Task: estimate the ωB97M-V//ωB97X-D3(BJ) result for gaseous Cu(dmae)2 (name: bis(2-dimethylaminoethoxo)copper) (remark: not checked against measurements; far from the other functionals).
Answer: ionisation energy (vertical) 7.26 eV

Q: What does r2SCAN meta-GGA give for the (Ti_Mo + O_S) complex in 2H-MoS₂ in P6₃/mmc, no. 194 (2H polytype, at the measured lattice, charge -1, Cs symmetry, local vibrational mode: the 2nd highest of 3) (remark: may lie within the host's longitudinal optical band)?
A: The mode kinetic energy fraction on the defect O is 0.86, the fraction of the mode's kinetic energy on a Mo atom 2.05 Å from the defect's O atom (larger fraction of 2 such atoms) is 0.04, the squared amplitude of the normalised mass-weighted eigenvector on a Mo atom 2.05 Å from the defect O, smaller of 2 such values is 0.04, the fractional contribution to the mode kinetic energy from a Ti neighbour 2.00 Å away from the O of the defect is 0.02 and the angle between the c axis and the displacement of the defect O atom is 90 °.

Task: estimate the RPBE ΔSCF on r2SCAN+rVV10 geometries result for a surface Cu atom (bonded to 9 Cu, and to N of the adsorbate; 0.2 Å above the adsorbate-free surface's top heavy atom) beside intact adsorbed HNEt2 on bare Cu(111) (coverage 1.14 per nm²) (remark: its lab check passed, but had no case like this).
Answer: binding energy of the Cu 2p3/2 photoemission line (zero at the Fermi level, calibrated using one measured line) 932.48 eV and copper 2p3/2 core-electron binding energy shift (ΔCEBE) from the same level in the substrate -0.33 eV

Q: What does PBEsol ΔSCF on r2SCAN geometries give for the (V_O + V_O) complex in zircon (ZrSiO₄) (charge -2, atom: Si with 3 O at 1.70 to 1.71 Å, 1.3 Å from the defect) (remark: such values missed their lab check; the frozen core may make Si's shifts 10 to 20% too large)?
A: The Si 2p core-level shift relative to the perfect crystal is -1.82 eV.

Q: What does rev-vdW-DF2 give for the elementary step AlH(CH₃)₂I* → AlH(CH₃)₂* + I* on the Al/Cu-terminated η2-CuAl(001) surface, with cell axes ordered b < c < a?
A: The r(Al···I) of the scissile bond in the transition structure is 3.03 angstrom, the magnitude of the TS imaginary frequency with the slab atoms held fixed is 61 1/cm, the net Bader charge of the adsorbate at the transition state is -0.89 e and the ZPVE correction to the forward barrier height is 0.01 eV.

Task: estimate the optB88-vdW//rev-vdW-DF2 result for MoI₄* dissociation to MoI₃* + I* on O/Mo(110) with 10.7 O atoms/nm² (in-plane cell area 1.12 nm²) (remark: the same calculation in rev-vdW-DF2 missed its lab check on clean surfaces' barriers; the layer has a lower arrangement that the search missed; the saddle has no imaginary mode on a rigid slab; the layer rearranges into a higher form than its reference, and a lower one may exist).
Answer: apparent activation barrier, referenced to the gas-phase reactant -2.42 eV

Q: What does DD-PBE0 on r2SCAN geometries give for an extra Y atom in hydrogenated amorphous silicon, with 10% H (charge 0, mean over cells' lowest sites) (remark: not checked against measurements; a learned potential made the glass; charge or spin leaves the guest in some cells; an electronic state is unsure; the glass settled further in some cells)?
A: The solution energy with a gas-phase Y atom as reference is -5.03 eV.

Q: What does rev-vdW-DF2//r2SCAN+rVV10 give for the etch step (*Si)2(*SiI)SiI + HCl(g) → (*Si)2SiICl + *SiHI (HCl breaking the Si-Si dimer bond) on iodine-passivated Si(100)-2×1 surface with one iodine atom on each dimer atom (simulation cell of 1.18 nm²) (remark: not checked against measurements; includes the strain of a crowded layer)?
A: The energy of adsorption before reaction (negative = favourable) is -0.21 eV and the E_rxn (product minus isolated reactants) is 0.97 eV.

Task: estimate the harmonic transition-state theory on r2SCAN+rVV10//rev-vdW-DF2 result for the reaction SiF3N(CH3)2* → N(CH3)2* + SiF3* on Ni-terminated δ-Ni2Si(100) (axes b < a < c) (remark: the same calculation in rev-vdW-DF2 missed its lab check on barriers; DFT didn't follow the whole path).
Answer: log10 of the reaction probability per incident gas molecule at 300 °C -2.2

Q: What does HSE06 (relaxed in HSE06) give for fluorine substituting for oxygen in amorphous InGaZnO₄ (substituting an O whose pristine bonds were Ga 1.93 Å, Zn 1.95 Å, Ga 1.97 Å) (remark: a learned potential made the glass; not checked against measurements; one site in one model)?
A: The Fermi level, counted upwards from the conduction band minimum, at which the ion takes two electrons and parts into a neutral O vacancy and a distant ion (charge +1) is 0.82 eV.

Q: What does HISS give for a missing Si atom close to the SiO₂/Si(111) heterointerface (d = 8.0 Å into Si from interface 1, 4 bonded Si neighbours) (remark: one site in one model; the same calculation in HSE06 missed its lab check)?
A: The Hubbard U of the defect level, U_eff, with q = +1 as the middle charge state is 0.33 eV.

Task: estimate the RPBE//rev-vdW-DF2 result for the reaction Ti(cyclo[CCHCHCHCHCH])* → Ti* + cyclo[CCHCHCHCHCH]* on Si/Ti-terminated Ti5Si3(0001) (remark: this method puts whole depositions too far uphill; the program warned about an electronic state).
Answer: reaction energy E_rxn, non-interacting separate adsorbates 0.23 eV

Task: estimate the RPBE result for arsenic grain-boundary diffusion along the CSL Σ5 (210)[001] symmetric tilt boundary in face-centred cubic rhodium (remark: the same calculation in r2SCAN missed its lab check).
Answer: migration energy of the As–vacancy pair on Rh sites along [001] 0.81 eV, migration energy of the As–vacancy pair on Rh sites along [12̄0] 1.51 eV, migration activation energy Em of interstitial(cy) As parallel to [001] 0.94 eV and migration activation energy Em of interstitial(cy) As parallel to [12̄0] 1.48 eV

Q: What does r2SCAN meta-GGA give for F at the Σ9 (114)[11̄0] symmetric tilt boundary in face-centred cubic Ir (replacing Ir, 0.8 solute atoms per nm²) (remark: a lower structure may exist)?
A: The shortest fluorine-iridium distance is 2.06 angstrom, the Bader partial charge on the F solute is -0.65 e and the dilation normal to the GB plane relative to the clean GB is 0.00 angstrom.

Q: What does RPBE on r2SCAN geometries give for an extra Au atom in amorphous Ti37Al27C36 (relaxed from the largest voids, mean over sites) (remark: not checked against measurements; a learned potential made the glass; an estimate, as the glass settled further at some sites)?
A: The formation energy in the Au-rich limit (bulk Au reference) is -0.26 eV.

Task: estimate the PBEsol (partly with r2SCAN force constants) + T-matrix result for Sc on C's site in 4H-SiC in P63mc (4H polytype, hexagonal (h) C site, charge +1, Sc relaxed off the site, like an interstitial beside a vacancy) (remark: not checked against measurements; the defect's scattering is probably a little low; a charged defect's resonance can depend on the cell's size; from a small supercell, whose images affect the defect strongly).
Answer: lowest frequency of resonant phonon scattering, identified from phase shifts, sharp or broad 5.7 THz